crystal; system; theory; remark; segregation energy from a substitutional site in bulk WSi2 (negative if bound) [eV]
Ta-for-Si substitution at the (112)[1-10] symmetric tilt grain boundary in WSi2 with the C11b structure; substituting for Si 2.8 Å from the boundary plane, one solute atom per 0.82 nm²; r2SCAN meta-GGA; not checked against measurements; -1.01
substitutional Cu on W sites at the WSi2(110)/TaN(0001) interface (tetragonal WSi2, Ta-terminated WC-type TaN); substituting on the most open W site, one solute atom per 0.71 nm², matched at 4:9 surface cells, rotated by 0.2°, TaN strained by 3.1% and 2.3%; r2SCAN meta-GGA; "not checked against measurements; an idealized interface, with no sites tried inside the TaN"; -2.44